Calculations on Ni substituting for Ru in Ti3Ru in Cmcm (1 in 8) with hybrid DFT (HSE06) yield an electronic density of states near the Fermi level (within about 0.4 eV) of 0.547 states/eV per atom.

With AM05, we obtain for nickel gold antimonide (Ni₃AuSb₈) in R-3 an electronic density of states near the Fermi level (within about 0.4 eV) of 0.422 states/eV per atom.